Al1 Ba1 Cd1 Pt2 [I-4m2]
functional: PBEsol
remark: doubtful: it relaxed to a cell whose proportions differ from the given one's by over 8%
E_form: -0.6 eV atom⁻¹

Ba2 O3 Zn1 [Immm], using the Sr2ZnO3 cell parameters
functional: LDA
calculated smallest valence-to-conduction band gap at the same k-point: 0.273 eV

B1 Co2 Sc1 Si1 [I4mm]
functional: r2SCAN
room-temperature resistivity: 10 micro-ohm cm

BaAl2Se2Te2 [Cccm]
functional: r²SCAN+D3(BJ)-ATM
V/N: 32 Å³ per atom

In5AlAs6 [P3m1]
functional: PET-MAD-S 1.6+D3(BJ) (machine-learned potential)
wavenumber of the lowest-lying optical phonon at the Brillouin zone centre (negative if imaginary): 29.22 cm-1

Mg1 Pt2 Ta1 [P4/mmm]
functional: r2SCAN
V/N: 16 Å³ per atom

O9 Se4 [R-3], -1% equibiaxial strain in (0001)
functional: HSE06+D3(BJ)
V/N: 12 Å³ per atom

ordered W0.75Mo0.25 [Pm-3n]
functional: LDA (VWN)
calculated electronic band gap: 0.0 eV